Simulation summary

Q: What does HSE06 hybrid DFT give for Cd on the Al site in w-AlN (charge 0, spin 1/2, about C3v symmetry, nucleus: Al with 4 N at 1.89 to 1.90 Å, 2.8 Å from the atom with the most spin)?
A: The ²⁷Al nuclear quadrupole coupling constant (NQCC) is 1.39 MHz, the quadrupolar asymmetry parameter ηQ is 0.00, the Voronoi spin population of the atom is -0.003 electrons, the atomic s spin population ρs (PAW sphere) is 0.001 electrons, the p contribution to the site's PAW-sphere spin magnetisation is -0.002 electrons and the atomic d spin population ρd (PAW sphere) is -0.001 electrons.

Task: estimate the HSE06 hybrid DFT result for a pair made of Ca on the Al site and Zr on the Al site in α-Al2O3 (charge +1, spin 1/2, about C1 symmetry, nucleus: Al with 6 O at 1.85 to 1.98 Å, 1.87 Å from the atom with the most spin) (remark: the sign means little, as η is near 1).
Answer: ²⁷Al nuclear quadrupole coupling constant (NQCC) 1.23 MHz and quadrupolar asymmetry parameter ηQ 0.94